Calculated properties

* single Ni impurity in carbon-doped silicon oxide (SiCOH) with 25% CH2 bridging, mean over cells' lowest sites: r2SCAN+rVV10 on r2SCAN geometries (remark: not checked against measurements; the glass is a bond-switching model) (2+/+) charge transition level above the VBM 0.47 eV, (+/0) charge transition level above the VBM 2.67 eV, (0/-) charge transition level above the VBM 4.04 eV